r2SCAN+DMFT at 600 K with a fixed double counting, paramagnetic gives IrPdPt (space group #129) (double counting: fixed, kelvin: 600) a charge gap of the paramagnetic DMFT solution of 0.0 eV, an effective mass enhancement from dynamical mean-field theory of 1.02, a γ per formula unit (DMFT) of 6.1 mJ/(mol K²), a largest dynamically screened local magnetic moment along a single axis in the paramagnetic phase (DMFT) of 0.04 μB and a largest unscreened (instantaneous) local moment along one axis within DMFT of 0.64 μB.